SevenNet-0 (machine-learned potential) run on NaLiO₈Cl₂ [No. 38] (remark: doubtful: the cell and its end members may not have kept one structure) finished: excess enthalpy over a mechanical mixture of Cmcm NaO₄Cl and Cmcm LiO₄Cl = 12.90 meV atom⁻¹